Calculated properties

non-crystalline SiO2 with 4.1 surface OH groups per square nanometer, 3-hexyne adsorbed, 1.45 nm² surface unit cell
functional: HSE06-D3(BJ)//r²SCAN+rVV10
remark: not checked against measurements; one patch of a glass that a learned potential made; the slab has a lower form
molecular E_ads, negative for exothermic adsorption: -0.93 eV